Computed values

Cs2PdTeO6 (P-3m1, trigonal) by SevenNet-0 (machine-learned potential) -> K0 27 GPa
chalcopyrite ZnGeP2 (I-42d, tetragonal), Ir at the Ge position (IrGe), 1 out of 8 by vdW-DF-cx (remark: doubtful: it includes the strain energy of another functional's geometry) -> substitution energy 0.96 eV
Pb4SnSeTe4 (R-3m, rhombohedral), (11-20) surface plane, thickness t = 6.7 Å by r²SCAN+rVV10 -> surface formation energy 0.61 J m⁻²
ScNbO4 (Cmmm, orthorhombic) by PBEsol -> hole effective mass (harmonic mean over directions) 2.072 m_e, largest normal-mode wavenumber at the simulation cell's Brillouin-zone center 794.8 1/cm
W4S7Te (Pm, monoclinic) by HSE06+D3(BJ) -> theoretical largest gap near EF 1.296 eV, theoretical highest occupied to lowest unoccupied eigenvalue gap 1.296 eV
Sr2CuGaO3S (P4/nmm, tetragonal), (100) surface plane, thickness t = 3.8 Å by MACE-MPA-0+D3(BJ) (machine-learned potential) -> surface formation energy 1.04 J m⁻²
Sc4Ni4Ga3Si (P2/m, monoclinic) by PBEsol -> average volume per atom 14.5 Å^3/atom
MgAu5Ag2 (C2/m, monoclinic), Cd at the Mg position (CdMg), 1 out of 4 by vdW-DF (remark: doubtful: it includes the strain energy of another functional's geometry) -> substitution energy 1.19 eV
Ca2Pd2Cu (Fdd2, orthorhombic), (100) surface plane, thickness t = 9.6 Å by vdW-DF-cx -> density of states within about 0.2 eV of the Fermi energy 0.365 states/eV per atom
GdPd2Si (Pnma) by r2SCAN (remark: without LO-TO splitting) -> highest optical phonon frequency at Γ 331 1/cm
HgN2 (C2/m, monoclinic), (010) surface plane, thickness t = 8.7 Å by PBEsol (remark: doubtful) -> theoretical bandgap 1.75 eV
Sn3S5Se, ultrathin sheet by HISS -> theoretical largest gap near EF 2.568 eV, theoretical highest occupied to lowest unoccupied eigenvalue gap 2.568 eV